First-principles data

monoclinic tantalum vanadium germanide (TaVGe₂) (P2₁)
functional: DFT-r2SCAN
E_form: -0.26 eV per atom

SrMo2O4 (P-1)
functional: DFT-r2SCAN
calculated smallest direct band-gap energy E_g,dir: 1.39 eV

monoclinic iron telluride (FeTe₄) (C2/m)
functional: r²SCAN+rVV10
E_form: 0.02 eV per atom

orthorhombic copper vanadium oxide (Cu₃VO₆) (Cmc2₁)
functional: r²SCAN+U
volume per atom: 12.5 Å³/atom

orthorhombic bismuth vanadium oxide (BiV₃O₆) (P2₁2₁2₁)
functional: r²SCAN+U+rVV10
max. atomic moment: 1.53 μ_B
μ_0M_s: 0.00 T
FM stabilisation energy against the most favourable competing order: -21 meV per magnetic atom

CaFeO3 (Pnma)
functional: DFT-r2SCAN
volume per atom: 10.6 Å³/atom

Nb2Fe (P-3m1), double counting: fixed, bands: r2scan, kelvin: 600
functional: r²SCAN+DMFT at 600 K with a fixed double counting
relative DMFT spectral weight of the magnetic ions at the poorer gap edge (taken as 0 for no gap or a gap set by a wide band): 0.00 %

tetragonal K₅Sr₄Ta₅Tc₄O₂₇ (P4/mmm)
functional: DFT-r2SCAN
volume per atom: 12.7 Å³/atom

monoclinic NaFe₄In₂SbO₁₂(100) (P2₁/c)
functional: r²SCAN+U
γ_surf: 1.25 J m-2

monoclinic cobalt zinc boride (CoZnB) (C2/m)
functional: DFT-r2SCAN
E_form: -0.15 eV per atom

monoclinic copper magnesium cobalt oxide (CuMgCoO₃) (Cm)
functional: r²SCAN+U
remark: the magnetic order is undecided
magnetic moment per atom: 0.33 μ_B/atom

Cu2MgSnS4 (Pm)
functional: r²SCAN+rVV10
crystallographic density D_x: 4.50 g/cm3
ΔE vs. competing phases: 76 meV per atom
cohesive energy (E_coh): 3.92 eV per atom

BC6N (Cc), no spin
functional: DFT-r2SCAN
calculated VBM–CBM gap: 0.45 eV

rhombohedral intermetallic Ta₂Mn₃Al (R3̄m)
functional: DFT-r2SCAN
E_form: -0.20 eV per atom

monoclinic Sn₂VO₄F (P2₁)
functional: r²SCAN+rVV10
crystallographic density D_x: 5.80 g/cm3
ΔE vs. competing phases: 54 meV per atom
cohesive energy (E_coh): 5.19 eV per atom

Cu2Zn2O3 (I41/amd)
functional: DFT-r2SCAN
magnetic moment per atom: 0.00 μ_B/atom